Simulation summary

rev-vdW-DF2 predicts that CO adsorbed on Al-terminated γ-TiAl(110) precovered with 17.5 Al per nm² (cell cross-section 1.37 nm^2) has a shortest bond from adsorbate C to surface Al of 2.03 Å, a shortest bond from adsorbate O to surface Al of 1.94 Å and a C-O bond length within the adsorbate of 1.51 Å.